| Crystal | Symmetry | Case | Method | Result |
|---|---|---|---|---|
| (11-20)-oriented GaCr2C surface | R-3m, no. 166 | 8.5 Å film | DFT-PBEsol | mean distance to the closest neighbouring atom 2.087 angstrom; film thickness (nucleus to nucleus) 7.085 angstrom; minimum interatomic distance 1.898 angstrom |
| (100)-oriented SnTmMg surface | I4/mmm, no. 139 | 4.4 Å film | DFT-PBEsol | mean distance to the closest neighbouring atom 2.980 angstrom; film thickness (nucleus to nucleus) 2.250 angstrom; minimum interatomic distance 2.939 angstrom |
| (110)-oriented Pt2Ta surface | I4/mmm, no. 139 | 11.9 Å film | DFT-r2SCAN | mean distance to the closest neighbouring atom 2.689 angstrom; film thickness (nucleus to nucleus) 9.467 angstrom; minimum interatomic distance 2.675 angstrom |
| BaLa2Zn3 | P4/mmm | (110) surface, 5.3 Å film | DFT-r2SCAN | mean distance to the closest neighbouring atom 3.075 angstrom; film thickness (nucleus to nucleus) 3.232 angstrom; minimum interatomic distance 2.970 angstrom |
| (10-11)-oriented Ni3Co2 surface | R-3m, no. 166 | 8.4 Å film | DFT-r2SCAN | mean distance to the closest neighbouring atom 2.394 angstrom; film thickness (nucleus to nucleus) 7.765 angstrom; minimum interatomic distance 2.358 angstrom |
| Bi2O2S | Pnnm | (001) surface, 7.6 Å film | DFT-HSE06 | mean distance to the closest neighbouring atom 2.252 angstrom; film thickness (nucleus to nucleus) 6.071 angstrom; minimum interatomic distance 2.070 angstrom |
| (001)-oriented FeAs4 surface | C2/m, no. 12 | 9.3 Å film | DFT-r2SCAN | mean distance to the closest neighbouring atom 2.336 angstrom; film thickness (nucleus to nucleus) 7.788 angstrom; minimum interatomic distance 2.303 angstrom |
| (100)-oriented NpAsS surface | P4/nmm, no. 129 | 7.6 Å film | DFT-PBEsol | mean distance to the closest neighbouring atom 2.623 angstrom; film thickness (nucleus to nucleus) 5.813 angstrom; minimum interatomic distance 2.599 angstrom |
| (11-20)-oriented Zn4HgS2Te3 surface | R3m, no. 160 | 8.3 Å film | DFT-r2SCAN | mean distance to the closest neighbouring atom 2.439 angstrom; film thickness (nucleus to nucleus) 7.658 angstrom; minimum interatomic distance 2.265 angstrom |
| ordered HfS0.5Te1.5 | C2/m, no. 12 | free-standing 2D crystal, 2 layers | r2SCAN+D3(BJ) | mean distance to the closest neighbouring atom 2.699 angstrom; thickness between the outermost atoms 10.87 angstrom; mean interlayer spacing ⟨d⟩ 7.031 angstrom |
| (010)-oriented Rh2Ti surface | Cmmm, no. 65 | 11.8 Å film | DFT-r2SCAN | mean distance to the closest neighbouring atom 2.621 angstrom; film thickness (nucleus to nucleus) 9.866 angstrom; minimum interatomic distance 2.573 angstrom |
| (100)-oriented NiPd3 surface | I4/mmm, no. 139 | 3.8 Å film | DFT-PBEsol | mean distance to the closest neighbouring atom 2.528 angstrom; film thickness (nucleus to nucleus) 2.245 angstrom; minimum interatomic distance 2.508 angstrom |